Computed values

Formula  Space group  System  Theory  Remark  Calculated highest occupied to lowest unoccupied eigenvalue gap [eV]
4H-SiC  -  Ag substituting for Si (site 1 of 2), 1 in 16  DFT (PBEsol)  -  0.000
pyrite-type PdN2  Pa-3  neutral native N interstitial, 48-atom cell  HSE06 hybrid DFT  -  0.000
Al7P2As3Sb2  R3m  neutral As vacancy (site 3 of 3), 56-atom cell  TASK  doubtful: the moment doesn't fit the electron count, so bands are partly filled on this k-mesh  0.000
WZ InAs  -  -  r2SCAN meta-GGA  -  0.139